Computed values

When the (121) surface of BaMg5Sn2 [Immm] is calculated with DFT-r2SCAN, the surface energy σ is 0.62 J m-2.

We ran DFT-r2SCAN on the (1 0 0) face of EuRuSi$_2$ [P2$_1$/m, monoclinic] and found that its surface energy σ is 1.37 J m-2.

We ran DFT-r2SCAN on the (1 0 0) face of Y$_2$Zn$_5$Si [Cmcm, orthorhombic] and found that its surface energy σ is 1.48 J m-2.

We ran r2SCAN+rVV10 on the (0 0 1) face of B$_2$AsP [I$\bar{4}$2d, tetragonal] and found that its surface energy σ is 2.23 J m-2.

We ran DFT-r2SCAN on the (1 1 1) face of ditungsten trinitride [Cm, monoclinic] and found that its surface energy σ is 2.31 J m-2.

When the (1 0 0) face of GaGeO$_3$ [P2$_1$/c, monoclinic] is calculated with DFT-r2SCAN, the surface energy σ is 0.50 J m-2.

We ran DFT-r2SCAN on the (10$\bar{1}$2) face of Y$_2$ZrN$_3$ [P$\bar{3}$m1, trigonal] and found that its surface energy σ is 1.27 J m-2.

We ran r2SCAN+rVV10 on the (21-30) surface of Zn2GaO2N [P63mc] and found that its surface energy σ is 1.68 J m-2.